Calculations on TaPtS2Se2 [P3m1] with r2SCAN+SOC yield an average DOS within approximately ±0.4 eV of the Fermi level of 0.295 states/eV per atom.
Calculations on a Ge-on-In substitution in HfIn2 [P4/mmm] (substitution level 1/16) with r2SCAN+D3(BJ)-ATM+SOC yield an average DOS within approximately ±0.4 eV of the Fermi level of 0.631 states/eV per atom.
With PBEsol, we obtain for BaNiIrAs2 [F222] an average DOS within approximately ±0.4 eV of the Fermi level of 0.792 states/eV per atom.
With PBEsol, we obtain for a neutral Pt-site vacancy in SrPtAuIn [R3m] (32 atoms/cell) an average DOS within approximately ±0.4 eV of the Fermi level of 0.420 states/eV per atom.
Calculations on an As-on-Nb substitution (8-fold site) in pentaniobium trisilicide [P6_3/mcm] (substitution level 1/20) with r2SCAN+SOC yield an average DOS within approximately ±0.4 eV of the Fermi level of 0.652 states/eV per atom.
With r2SCAN+rVV10, we obtain for Ag3Pd3Sn2 [Pmm2] an average DOS within approximately ±0.4 eV of the Fermi level of 0.379 states/eV per atom.
With r2SCAN+SOC, we obtain for a Pt-on-Au substitution (site 1 of 3) in Ba3Au4 [R-3] (substitution level 1/16) an average DOS within approximately ±0.4 eV of the Fermi level of 0.511 states/eV per atom.
Calculations on Ca6Au5Cu [Cmmm] with WC yield an average DOS within approximately ±0.4 eV of the Fermi level of 0.636 states/eV per atom.